Simulation summary

Q: What does r2SCAN+rVV10 give for the reaction SiH2* → SiH* + H* (further dissociation; following SiH4 → SiH3* + H* and then SiH3* → SiH2* + H*; the grafted Si is bonded to three Ru of the surface) on bare Ru(0001) surface (cell cross-section 1.01 nm² parallel to the surface) (remark: a ligand had already left the adsorbed group, unlike in the equation; the saddle may be that of another motion; the starting fragment isn't quite the equation's)?
A: The Bader charge of reacting Ru (TS) is -0.07 e, the Bader charge of reacting Si (TS) is 0.79 e and the Bader charge of reacting H (TS) is -0.33 e.